Q: What does DFT-LDA give for ZrNbCl6 (Fm-3m, no. 225)?
A: The near-Fermi-level density of states (DOS, window half-width ≈ 0.2 eV) is 0.615 states/eV per atom.

Q: What does DFT (PBEsol) give for AlTaS4 (Cmmm, no. 65)?
A: The near-Fermi-level density of states (DOS, window half-width ≈ 0.2 eV) is 0.161 states/eV per atom.

Q: What does DFT (PBEsol) give for TaReS4 (P-6m2)?
A: The near-Fermi-level density of states (DOS, window half-width ≈ 0.2 eV) is 0.700 states/eV per atom.

Task: estimate the DFT (PBEsol) result for RuMoN2 (R-3m, no. 166) (at 4 GPa).
Answer: near-Fermi-level density of states (DOS, window half-width ≈ 0.2 eV) 0.662 states/eV per atom and mean Fermi velocity ⟨v_F⟩ 4.814 10⁵ m/s